Fe2DySi2 in No. 139 by r2SCAN → per-atom electron population of the occupied Dy(5d) states 2.4, centroid of the occupied Dy 5d PDOS (E$_{F}$ = 0) -2.91 eV, per-atom electron population of the occupied Fe(3d) states 6.8, centroid of the occupied Fe 3d PDOS (E$_{F}$ = 0) -2.77 eV, per-atom electron population of the occupied Si(3p) states 3.1, centroid of the occupied Si 3p PDOS (E$_{F}$ = 0) -3.48 eV
Sc4CuC2Bi in P-6m2 by r2SCAN → per-atom electron population of the occupied Sc(3d) states 1.8, per-atom electron population of the occupied Cu(3d) states 9.7, centroid of the occupied Cu 3d PDOS (E$_{F}$ = 0) -3.13 eV, per-atom electron population of the occupied C(2p) states 3.5, centroid of the occupied C 2p PDOS (E$_{F}$ = 0) -2.23 eV, per-atom electron population of the occupied Bi(6s) states 1.8
GaMoSbO$_{6}$ in No. 102 by r2SCAN → per-atom electron population of the occupied Ga(4s) states 0.5, VBM-referenced center of mass of the occupied Ga 4s partial DOS -8.25 eV, per-atom electron population of the occupied Ga(4p) states 0.7, VBM-referenced center of mass of the occupied Ga 4p partial DOS -6.34 eV, per-atom electron population of the occupied Mo(4d) states 3.7, VBM-referenced center of mass of the occupied Mo 4d partial DOS -4.03 eV
Sc$_{2}$RhGe$_{3}$ in No. 8 by r2SCAN → per-atom electron population of the occupied Sc(3d) states 1.9, centroid of the occupied Sc 3d PDOS (E$_{F}$ = 0) -2.02 eV, per-atom electron population of the occupied Rh(4d) states 8.4, centroid of the occupied Rh 4d PDOS (E$_{F}$ = 0) -3.06 eV, per-atom electron population of the occupied Ge(4s) states 1.4, centroid of the occupied Ge 4s PDOS (E$_{F}$ = 0) -9.07 eV